Zr2ScFe2Cu (I4mm) by LDA (remark: doubtful: the average over energy may be far from the value at the Fermi level itself, and can even change the other way) → average DOS within approximately ±0.4 eV of the Fermi level 0.791 states/eV per atom
ScHf2Pt2 (P4/mbm), titanium atom occupying a scandium lattice site, site fraction 1/6 by WC → average DOS within approximately ±0.4 eV of the Fermi level 0.964 states/eV per atom
Pd9Ni2Te (P4/mmm), platinum atom occupying a palladium lattice site (site 2 of 4), site fraction 1/18 by r²SCAN (remark: doubtful: the cells may be in different spin or electronic states, so their differences needn't come from the stated change) → average DOS within approximately ±0.4 eV of the Fermi level 0.944 states/eV per atom, spin polarization near E_F -31.89 %, net magnetic moment of the simulation cell (spin only) 8.497 μB, maximum local spin moment 1.166 μB
MgCu2Zn10 (P-1), Co substituting for Cu (site 2 of 2), 1 in 4 by BEEF-vdW → average DOS within approximately ±0.4 eV of the Fermi level 0.312 states/eV per atom
Mg2YSi2 (P4/mmm), neutral silicon-on-magnesium antisite defect (site 2 of 2), 30-atom supercell by LDA → average DOS within approximately ±0.4 eV of the Fermi level 0.388 states/eV per atom
MnCo2Ge (Fm-3m), Ta substituting for Ge, 25% Ta by LDA → average DOS within approximately ±0.4 eV of the Fermi level 0.617 states/eV per atom, spin polarization near E_F -5.97 %, net magnetic moment of the simulation cell (spin only) 20.81 μB, maximum local spin moment 3.157 μB
Ti3InS6 (R-3), neutral indium vacancy, 40-atom supercell by rMS-RPBEl → average DOS within approximately ±0.4 eV of the Fermi level 0.360 states/eV per atom
Ta3Mo5 (P4/mmm), vanadium atom occupying a molybdenum lattice site (next to 2 Mo and 6 Ta), site fraction 1/20 by HSE06 → average DOS within approximately ±0.4 eV of the Fermi level 0.512 states/eV per atom
Au4MgIn7 (Immm), short dopant–dopant distance by r²SCAN → average DOS within approximately ±0.4 eV of the Fermi level 0.312 states/eV per atom, pair interaction energy (negative = attractive) 0.084 eV
C15 ZrCo2 (Fd-3m), neutral zirconium vacancy, 24-atom supercell by r²SCAN → average DOS within approximately ±0.4 eV of the Fermi level 1.296 states/eV per atom
Ru3Pt (P63/mmc), Pd substituting for Ru, 1 in 18 by r²SCAN+SOC → average DOS within approximately ±0.4 eV of the Fermi level 1.099 states/eV per atom
ZrRh2 (Pnma) by r²SCAN-L → average DOS within approximately ±0.4 eV of the Fermi level 0.692 states/eV per atom
NbCr7 (C2/m) by PBEsol → average DOS within approximately ±0.4 eV of the Fermi level 0.688 states/eV per atom
Cu3Au-type Pt3Sn, lithium atom occupying a tin lattice site, site fraction 1/8 by r²SCAN+rVV10 → average DOS within approximately ±0.4 eV of the Fermi level 0.435 states/eV per atom
InAl5N3P3 (P3m1), carbon atom occupying a nitrogen lattice site (site 1 of 3), site fraction 1/12 by r²SCAN → average DOS within approximately ±0.4 eV of the Fermi level 0.043 states/eV per atom
V6WSi (Pm-3), Ti substituting for V, 1 in 24 by r²SCAN+SOC → average DOS within approximately ±0.4 eV of the Fermi level 0.910 states/eV per atom
Hf6MnSn2 (P-62m) by r²SCAN → average DOS within approximately ±0.4 eV of the Fermi level 0.791 states/eV per atom
ordered SrMg2Sn0.5Ge1.5 (P-4m2), neutral germanium vacancy (5-fold site), 30-atom supercell by HSE06 → average DOS within approximately ±0.4 eV of the Fermi level 0.191 states/eV per atom
ordered Zr0.5Ti1.5VC3 (C2/m), lead atom occupying a vanadium lattice site, site fraction 1/6 by HSE06 → average DOS within approximately ±0.4 eV of the Fermi level 0.223 states/eV per atom
Sc4Pt2AuAg (R-3m), neutral Pt-on-Au antisite, 32-atom cell by LDA → average DOS within approximately ±0.4 eV of the Fermi level 0.771 states/eV per atom
V2CoNiSi2 (R-3m) by SOGGA11 → average DOS within approximately ±0.4 eV of the Fermi level 0.942 states/eV per atom, spin polarization near E_F 12.16 %, maximum local spin moment 0.514 μB
CoNiCu6Al4 (C2/m) by PBEsol → average DOS within approximately ±0.4 eV of the Fermi level 0.585 states/eV per atom, spin polarization near E_F -34.29 %, maximum local spin moment 1.579 μB, formation energy referenced to the P-3m1 phases of NiCu3Al2 and CoCu3Al2 5.289 meV per atom
Ti3N (P6322) by PBEsol (remark: doubtful: the average over energy may be far from the value at the Fermi level itself, and can even change the other way) → average DOS within approximately ±0.4 eV of the Fermi level 0.761 states/eV per atom
LaScNi4 (F-43m) by r²SCAN → average DOS within approximately ±0.4 eV of the Fermi level 0.658 states/eV per atom